First-principles data

Within r2SCAN, Al3 Cu2 Pt1 Zr3 (P-62m, #189) is found to have a Tc using a Morel–Anderson pseudopotential μ* of 0.10 of 0.00 K and a Tc using a Morel–Anderson pseudopotential μ* of 0.16 of 0.00 K.